Within DFT (r2SCAN), AlFe₂W (Fm3̄m, no. 225) (remark: not the ground state) is found to have an E_f of 0.0 eV atom⁻¹.
AlGaInSb₃ (P3m1, no. 156) was studied in PET-MAD-S 1.6 (machine-learned potential), where its E_f equals -0.2 eV atom⁻¹.
Within DFT (PBEsol), Co₆MgGe₆ (P6/mmm, no. 191) is found to have an E_f of -0.2 eV atom⁻¹.
Within DFT (r2SCAN), Ga2AlN2Sb (P3m1) is found to have an E_f of -0.5 eV atom⁻¹.
TiSbSe₂Te₂ (Pm, no. 6) was studied in MACE-MPA-0 (machine-learned potential), where its E_f equals -0.5 eV atom⁻¹.
NiNbSi (F4̄3m, no. 216) was studied in DFT (PBE), where its E_f equals -0.4 eV atom⁻¹.
PtCoSi (F-43m) was studied in rSCAN (remark: doubtful: it includes the strain energy of another functional's geometry), where its E_f equals -0.5 eV atom⁻¹.
Within DFT (PBEsol), Zr₂HfPb₃Se₉ (P3m1, no. 156) is found to have an E_f of -0.8 eV atom⁻¹.
Within optB88-vdW, SnHfGe₂O₈ (I4̄m2, no. 119) (remark: doubtful: it includes the strain energy of another functional's geometry) is found to have an E_f of -2.3 eV atom⁻¹.
Al₈PAs₆Sb (Pmm2, no. 25) was studied in PET-OMAD-S (machine-learned potential), where its E_f equals -0.4 eV atom⁻¹.
GaAlN2 (P3m1) was studied in SevenNet-l3i5 (machine-learned potential), where its E_f equals -1.0 eV atom⁻¹.
Within DFT-LDA, B₂AlAs₃ (P3m1, no. 156) is found to have an E_f of 0.0 eV atom⁻¹.